{"compound": "alpha-quartz SiO2", "system": "pair made of S at the O position and As at the Si position (S_O–As_Si), defect charge of +1", "method": "r2SCAN meta-GGA", "remark": "such values missed their lab check", "initial-state O 1s core-level binding energy shift relative to the pristine crystal for an atom 3.2 Å from the defect center [eV]": 1.10, "initial-state Si 2p core-level binding energy shift relative to the pristine crystal for an atom 3.4 Å from the defect center [eV]": 1.12, "initial-state O 1s core-level binding energy shift relative to the pristine crystal for an atom 3.5 Å from the defect center [eV]": 1.10, "O 1s binding energy shift from the defect-free crystal in the initial-state approximation, for one atom 3.6 Å from the defect centre (lower value of 2 site types at this distance) [eV]": 0.66, "initial-state O 1s core-level shift (CLS, binding-energy scale) from pristine bulk for one atom in the shell 3.6 Å from the defect center, higher in value of the shell's 2 site classes [eV]": 1.03, "initial-state Si 2p core-level binding energy shift relative to the pristine crystal for an atom 3.7 Å from the defect center [eV]": 1.18}